Computed values

HSE12s gives the (11-20) surface of ZnMoF6 (R-3) (5.2 Å film) a computed band-gap energy of 4.05 eV.

DFT-PBEsol gives a neutral scandium-site vacancy (VSc) in ScZr2InN (P4/mmm) (30-atom supercell, referenced to the pure elements) a ΔEf of 2.15 eV.